Simulation summary

According to DFT-r2SCAN, La(TeO₃)Cl (space group No. 62) has a Te 5p electron count per atom (filled states) of 1.9, a centroid of the occupied Te 5p PDOS (E_VBM = 0) of -3.60 eV, a Cl 3p electron count per atom (filled states) of 5.5, a centroid of the occupied Cl 3p PDOS (E_VBM = 0) of -1.18 eV, an O 2p electron count per atom (filled states) of 4.9 and a centroid of the occupied O 2p PDOS (E_VBM = 0) of -1.93 eV.
At the DFT-r2SCAN level, TaNb14Sn (space group P4/mmm) shows a Drude plasma energy ħΩ_p of 5.21 eV, a Fermi-surface rms average of v_F of 4.01 ×10⁵ m/s, a ρλ of 7.84 ×10⁻¹⁶ Ω m², a ħω_p,min of 5.21 eV, a ħω_p (max) of 5.22 eV and a resistivity–mean free path product along the best axis of 7.66 ×10⁻¹⁶ Ω m².
According to DFT-r2SCAN, SrPd3AuIn (space group P-6m2) has an unscreened free-carrier plasma energy ħω_p of 4.67 eV, a minimum principal-axis bare plasma energy ħω_p,min of 3.40 eV, a lowest bulk plasmon energy of 7.12 eV, a LSPR quality factor −ε′/ε″ (λ = 633 nm) of 0.33, a solar absorptance of an opaque sample of 40 % and a luminous transmittance T_lum for a 10 nm thin film of 31 %.
According to r2SCAN+rVV10, TlGaAl₂Cl₈ (space group No. 164) has a m_h (∥ ab) of 6.1 mₑ and a hole effective mass along c of 1.4 mₑ.
According to r2SCAN+rVV10, PtSbS₄ (space group No. 12) has a Pt 5d electron count per atom (filled states) of 8.2, a platinum 5d band centre (filled states only, Fermi level at zero) of -5.16 eV, a Sb 5s electron count per atom (filled states) of 1.7, an antimony 5s band centre (filled states only, Fermi level at zero) of -9.85 eV, a Sb 5p electron count per atom (filled states) of 2.4 and a S 3p electron count per atom (filled states) of 4.4.
At the DFT-r2SCAN level, Zr3Rh9Sn3Si2 (space group P-62m) shows a mean Bader charge on zirconium atoms of 1.80 e, a mean Bader charge on rhodium atoms of -0.94 e, a mean Bader charge on tin atoms of 0.56 e and a mean Bader charge on silicon atoms of 0.68 e.
According to DFT-r2SCAN, Ba₁₂CaAu₆ (space group No. 204) has a magnetization of 0.009 T and a P(E_F) of -13 %.
According to DFT-r2SCAN, Mg₆RhGa₁₂ (space group No. 148) has an E_form of -0.12 eV atom⁻¹.
According to DFT-r2SCAN, K₃Sr₂RuO₆ (space group No. 12) has a largest spin magnetic moment in an atom-centered sphere of 1.67 μ_B.
According to r2SCAN+rVV10, La₃AsTe₂ (space group No. 71) has a L* (CIELAB colour) of 54, an a* of -6, a b* of -7 and a CIELAB chroma C* of 9.
According to r2SCAN+U+rVV10 shifted to the HSE06 gap, CsErMnBr₆ (space group No. 149) has a n(0) of 1.74, an electronic dielectric constant of 3.03, a refractive index n (λ = 589 nm) of 1.77, an optical birefringence (λ → ∞) of 0.009, a birefringence (λ = 589 nm) of 0.011 and a V-number of 31.
At the DFT-r2SCAN level, HfZrSnC (space group P-6m2) shows an E_form of -0.86 eV atom⁻¹.